DFT results

Zr2Y in R-3m by PBEsol → D_calc 6.071 g/cc, mean distance to the closest neighbouring atom 3.151 Å, unit-cell parameter a 3.285 Å, lattice parameter c 23.83 Å, Zr-site bond length averaged over the 12 nearest neighbours 3.250 Å
S5 Se1 Zn6 in #156, -3% biaxial strain in the (0001) plane, other dimensions held by GLLB-SC → calculated energy gap 3.04 eV